Calculated properties

ZnCaSrP2 [Cmc2_1, No. 36] was studied in GGA-PBEsol, where its formation enthalpy equals -1.01 eV per atom. AgMgSe2O6 [C2/m, No. 12] was studied in LDA, where its DOS within ~0.4 eV of EF equals 0.218 states/eV per atom. Within MS1, a neutral vacant manganese site (Va_Mn) (7-fold site) in manganese monoselenide [R-3m, No. 166] (24-atom cell) (remark: not the ground state; doubtful: the average over energy may be far from the value at the Fermi level itself, and can even change the other way) is found to have a DOS within ~0.4 eV of EF of 0.480 states/eV per atom. A neutral As vacancy (next to 4 Ga) in InGa2AsSb2 [Pm] (24-atom cell, from the pure elements) was studied in GGA-PBEsol, where its defect formation enthalpy ΔHf equals 2.49 eV. Within r2SCAN0, a neutral Se vacancy (site 5 of 5) in Cd5HgSe5Te [Cm] (36-atom cell) is found to have a computed max. energy gap near EF of 2.526 eV and a computed occupied-unoccupied gap of 2.526 eV. Within BEEF-vdW, a nickel-on-cobalt substitution (Ni_Co) in AlCo2Ta [Fm-3m, No. 225] (1 in 16) (remark: doubtful: it includes the strain energy of another functional's geometry) is found to have a ΔE_sub of 0.27 eV. ZnSc2N(110) [Cmcm, No. 63] (9.3 Å film) was studied in HSE12s, where its DOS within ~0.2 eV of EF equals 0.569 states/eV per atom. A magnesium-on-cadmium substitution (Mg_Cd) (site 2 of 2) in ordered Cd0.6Hg0.4Se [Cm, No. 8] (1 in 9) was studied in GGA-PBEsol, where its ΔE_sub equals -1.23 eV. Within OFR2, Sn substituting for Co in PtCoO2 [R-3m] (1 in 7) is found to have a DOS within ~0.4 eV of EF of 0.372 states/eV per atom. Within LAK, AlCo4Si3Ge4 [I-42m, No. 121] is found to have a DOS within ~0.4 eV of EF of 0.464 states/eV per atom. ordered Cs0.4Li0.6At(010) [C2/m, No. 12] (7.2 Å film) was studied in GGA-PBEsol, where its electron affinity χ equals 2.23 eV. Within rSCAN, Zn3SSeTe(100) [Imm2, No. 44] (8.1 Å film) is found to have an ionization energy of 5.60 eV. Within r²SCAN, the (10-10) surface of Hf6GaP2 [P-62m] (18.5 Å film) is found to have a work function of 3.75 eV. InCu2Rh(100) [I-4m2, No. 119] (7.8 Å film) was studied in LDA (remark: doubtful), where its DOS within ~0.2 eV of EF equals 0.530 states/eV per atom. Pd3Sn2S2 [I213] was studied in HSE, where its DOS within ~0.4 eV of EF equals 0.274 states/eV per atom. ZnCaGe(11-20) [P-6m2, No. 187] (4.2 Å film) was studied in GGA-PBEsol, where its γ_surf equals 1.04 J m⁻².